Q: What does PBEsol on r²SCAN geometries give for Hf on Ti's site at the top of the slip by 1/3[-12-10] on (10-10) in Ti in P6_3/mmc, hexagonal (remark: not checked against measurements)?
A: The E_seg at the site nearest the fault plane, negative for binding is -0.163 eV.